Simulation summary

rev-vdW-DF2 predicts that SiH2(NHtBu)2 adsorbed on bare C54-TiSi2(001) (undissociated, 0.64 molecules/nm²) (remark: not checked against measurements; the thin slab distorts; the surface is metastable, as it has a lower form; at best metastable, as a reacted form is lower in r2SCAN+rVV10) has a ΔE_ads (negative means binding) of -1.52 eV.
r²SCAN+rVV10//rev-vdW-DF2 predicts that CH3 adsorbed on Al-terminated θ-CuAl2(001) precovered with 6.8 CH3 per nm² (cell cross-section 1.46 nm^2) (remark: the same calculation in rev-vdW-DF2 missed its lab check on clean surfaces; the surface itself rearranges) has a binding energy to the surface (negative if bound) of -1.73 eV and a change in adsorbate binding energy from the clean surface (positive = weakened, negative = strengthened) of 0.37 eV.
rev-vdW-DF2//r²SCAN+rVV10 gives benzene adsorbed on Si(100)-(2×1), with one OH and one H on each dimer, and every OH on the same side of the row (undissociated, 0.85 molecules/nm²) (remark: not checked against measurements) a ΔE_ads (negative means binding) of -0.37 eV.
rev-vdW-DF2//r²SCAN+rVV10 predicts that iPrOH adsorbed on α-cristobalite SiO2(101) with 2.4 OSiMe3 and 2.4 OH per nm² (undissociated, 0.61 molecules/nm²) (remark: not checked against measurements; one of several forms of this termination) has a ΔE_ads (negative means binding) of -0.75 eV.